Calculated properties

compound  symmetry  system  functional  remark  result
ordered Al0.75Ga0.25P0.25As0.25Sb0.5  No. 38  -  DFT (LDA)  -  calculated band gap 0.2 eV
2H-CuAlO2  P63/mmc  +2% biaxial strain in the (11-20) plane  PBEsol+DMFT  -  largest lasting moment of a d shell in the paramagnet 0.002 μB; largest instantaneous moment of a d shell 0.351 μB
ordered AgGe2Sb2.5As0.5  No. 8  -  HSEsol+SOC  -  volume 28 Å³/atom
AlGaB2Sb3As  No. 6  -  SevenNet-l3i5 (machine-learned potential)  -  shear modulus (Hill average) 25.94 GPa; Young's modulus (Hill average) 67.96 GPa; highest zone-centre vibration of the computed cell 522.8 cm⁻¹; energy of mixing from AlB3Sb3As and AlGa3Sb3As in the Pm structure 66.16 meV/atom; Poisson's ratio (Hill average) 0.310; Vickers hardness (empirical estimate) 3.916 GPa
KSrTlCl6  P312  -  MACE-MPA-0 (machine-learned potential)  -  bulk modulus 17 GPa
Sr6AsN  No. 12  -  r2SCAN+D3(BJ)  -  volume 39 Å³/atom
Cu2TiSe3  No. 12  -  DFT (r2SCAN)  -  mean distance from the Ti site to its 9 nearest neighbours 2.697 Å
ordered WSi0.5Ge0.5  No. 65  -  DFT (PBEsol)  -  volume 15 Å³/atom
ordered Cu2HgSi0.5Ge0.5S4  No. 6  +1% uniaxial deformation along [100], cell otherwise fixed  WC  -  calculated smallest direct gap 0.487 eV
Ga4As3Bi  No. 215  -  r2SCANh  -  calculated band gap 0.3 eV
BaNi3Zn2  No. 191  -  DFT (r2SCAN)  -  resistivity from phonons at 300 K (in the basal plane) 37.26 μΩ cm; resistivity from phonons at 300 K (along c) 7.091 μΩ cm; electron-phonon coupling constant λ 0.275; electrons' mean free path at 300 K 9.052 nm
NbO2F  Cc  -  HSE06+D3(BJ)  -  energy of formation -2.8 eV/atom
MgAlGaO4  Cmc21  -  WC  doubtful: it includes the strain energy of another functional's geometry  energy of formation -2.6 eV/atom
Ni2In-type SrF2  -  -  hybrid DFT (HSE06)  -  calculated band gap 8.3 eV
ScInSe2  No. 194  -  hybrid DFT (HSE06)  without LO-TO splitting  top optical phonon 302 cm-1
LaBr2I  Cmcm  -  G0W0+BSE  doubtful  binding energy of the lowest direct exciton 0.615 eV; refractive index at 589 nm with excitons 2.172